SCAN+rVV10 run on monoclinic TaZr4S10 [C2/m], two-dimensional (2D) nanosheet, 2-layer finished: work function Φ = 5.41 eV
HSE06 hybrid DFT run on V2IrC [P63/mmc], (11-20) surface, 4.2 Å film finished: work function Φ = 4.02 eV
rev-vdW-DF2 run on 1T-TiSSe [P3m1], two-dimensional (2D) nanosheet, 1 monolayer (remark: doubtful) finished: work function Φ = 5.60 eV
GGA-PBEsol run on Sc5GeTe4 [I4/m], (100) surface, 4.6 Å film finished: work function Φ = 3.58 eV
r2SCAN meta-GGA run on (110)-oriented tetragonal NbZrO4 surface [I41md], 4.8 Å thick film finished: work function Φ = 3.77 eV
optB88-vdW run on ZnYMgCa, (110) slab, thickness of about 10 Å, with substitution of the outermost Ca by Sc finished: work function Φ = 2.76 eV
r2SCAN meta-GGA run on (10-10)-oriented hexagonal ZnPdY surface [P-62m], 18.7 Å thick film finished: work function Φ = 3.17 eV
r2SCAN meta-GGA run on VIr2Al8 [Immm], (001) surface, 5.5 Å film finished: work function Φ = 4.53 eV
DFT-LDA run on (001)-oriented monoclinic BiRuPb2O6 surface [P21/c], 16.6 Å thick film (remark: not the ground state; doubtful) finished: work function Φ = 4.19 eV
r2SCAN meta-GGA run on Y3PdAg2 [P-3m1], (11-20) surface, 7.5 Å film finished: work function Φ = 3.27 eV
r²SCAN+SOC run on (100)-oriented orthorhombic IrZrP surface [Pnma], 13.0 Å thick film finished: work function Φ = 4.53 eV
r2SCAN meta-GGA run on ZnLa3N, (11-20) slab, thickness: approx. 11 Å, indexing: ordered cell, substitution: Lu for outermost La finished: work function Φ = 2.58 eV
r2SCAN meta-GGA run on (110)-oriented orthorhombic Al2FeMn surface [Cmcm], 4.1 Å thick film (remark: doubtful) finished: work function Φ = 4.51 eV
r²SCAN+rVV10 run on (11-20)-oriented rhombohedral Al2Ag2Co surface [R3m], 8.4 Å thick film finished: work function Φ = 4.40 eV
HSE06 hybrid DFT run on (110)-oriented tetragonal Zn4Ru surface [I4/m], 4.4 Å thick film finished: work function Φ = 3.14 eV
r²SCAN+D3(BJ) run on Sb3Se4 [R-3m], sheet, 1 layer (remark: doubtful) finished: work function Φ = 4.53 eV
WC run on Hf4TiN4 [I4/m], (001) surface, 9.0 Å film finished: work function Φ = 2.47 eV
HSE06 hybrid DFT run on Hf2SSe3, Sb substituting for Se (site 1 of 3) in a sheet, 1 in 18 finished: work function Φ = 5.61 eV
vdW-DF3-opt2 run on (10-10)-oriented rhombohedral Ga4Ag2PdBa surface [R-3m], 6.3 Å thick film finished: work function Φ = 3.91 eV
HISS run on (10-11)-oriented trigonal MnCr2 surface [P-3m1], 9.9 Å thick film finished: work function Φ = 3.52 eV
GGA-PBEsol run on Ba5Sr4Mg [P4/mmm], (101) surface, 12.9 Å film finished: work function Φ = 2.43 eV
GGA-PBEsol run on (010)-oriented monoclinic ferrous niobate surface [C2/m], 7.5 Å thick film finished: work function Φ = 3.80 eV
DFT-LDA run on Ir2Rh, (001) film, about 11 Å thick finished: work function Φ = 5.68 eV
r2SCAN meta-GGA run on (100)-oriented tetragonal Al3V2 surface [P4/m], 9.0 Å thick film finished: work function Φ = 3.90 eV
HSEsol run on (100)-oriented tetragonal AlZn3Ca surface [I4mm], 6.2 Å thick film finished: work function Φ = 3.75 eV
mBEEF run on HfTiTa2Ge2 [I4mm], (100) surface, 5.7 Å film finished: work function Φ = 4.08 eV
mTASK run on monoclinic BiTeSe4 [P2/m], two-dimensional (2D) nanosheet, 4-layer finished: work function Φ = 5.73 eV
GGA-PBEsol run on Al2Mg2S2Se3, neutral aluminum-on-magnesium antisite defect (Al_Mg) in a sheet, 36 atoms per supercell finished: work function Φ = 3.25 eV
HSE06 hybrid DFT run on CuIr2Nb, (100) slab, film thickness ca. 8 Å, Miller indices {110} in the underlying tetragonal lattice, Zn substitution at the outermost Cu positions finished: work function Φ = 4.58 eV
r2SCAN meta-GGA run on TiHf2NbC4 [R3m], (11-20) surface, 4.8 Å film finished: work function Φ = 3.77 eV
r2SCAN meta-GGA run on (100)-oriented CuAl2-type iron digermanide surface, 5.8 Å thick film finished: work function Φ = 4.26 eV
HSE06 hybrid DFT run on (010)-oriented orthorhombic In3ZrHf2 surface [Cmmm], 13.1 Å thick film finished: work function Φ = 3.96 eV